Computed values

At the PET-OMat-S (machine-learned potential) level, KMg2RbSb2 (No. 99) shows a mean atomic volume of 33.9 Å³ per atom.

According to r²SCAN, Ba2CuPdSn6 (No. 38) has a mean atomic volume of 27.1 Å³ per atom.

According to HSE, FeO3Pb (No. 221) has a mean atomic volume of 11.6 Å³ per atom.

At the r2SCAN+SOC level, Bi2Ca2CsRb (No. 99) shows a mean atomic volume of 44.4 Å³ per atom.

According to PET-MAD-S 1.6+D3(BJ) (machine-learned potential), AlGaSe3 (No. 9) has a mean atomic volume of 24.7 Å³ per atom.

At the GGA-PBEsol level, double perovskite CaF6He2Zr shows a mean atomic volume of 15.5 Å³ per atom.

At the optB88-vdW level, 3R-NbS2 shows a mean atomic volume of 19.9 Å³ per atom.

According to HSE, IrRhTaZn (No. 119) (uniaxially strained by +0.75% along [001]) has a mean atomic volume of 14.6 Å³ per atom.

At the PBEsol+D3 level, K2SrSnS4 (I-42m) shows a mean atomic volume of 25.4 Å³ per atom.

According to r²SCAN, Ga2Rh3Y (No. 191) has a mean atomic volume of 16.8 Å³ per atom.

At the optPBE-vdW level, CGe2Si (No. 25) (+3% (001) biaxial strain) (remark: doubtful: the k-mesh, or the interpolation on it, may be too coarse) shows a mean atomic volume of 17.2 Å³ per atom.

According to r2SCAN+D3(BJ), AlGaSeTe2 (No. 36) has a mean atomic volume of 26.9 Å³ per atom.